LaPtGa3 (space group I4mm), (100) face, t_film = 10.8 Å; r²SCAN; N(E) within ~0.2 eV of E_F: 0.537 states/eV per atom
CoNbGe2 (space group P4/nmm), (100) face, t_film = 12.9 Å; BEEF-vdW; N(E) within ~0.2 eV of E_F: 0.607 states/eV per atom
W2Mo3AlN6 (space group P3m1); LDA; N(E) within ~0.4 eV of E_F: 0.578 states/eV per atom
In4Ga3AlSb8 (space group Cm); HISS+SOC; theoretical widest gap in the density of states around E_F: 0.270 eV; theoretical highest occupied to lowest unoccupied eigenvalue gap: 0.270 eV
V7Rh (space group I4/mmm), Mo_{V} (next to 1 Rh and 13 V), 1/28 substitution; r2SCAN+rVV10; ΔE_sub: -0.10 eV
La2WO6 (space group P21/c), Cl substituting for O (site 2 of 3), 4.17% Cl; PBEsol; total spin magnetic moment of the cell: 1 μB
copper gallium telluride (CuGaTe2), thin (110)-oriented layer, film thickness ~8 Å; HSE06; theoretical bandgap energy: 1.60 eV
PdZn2F6 (space group P-31m), Xe_{i}^{×}, cell size N_atoms = 27; r²SCAN; largest host-atom relaxation distance: 3.086 Å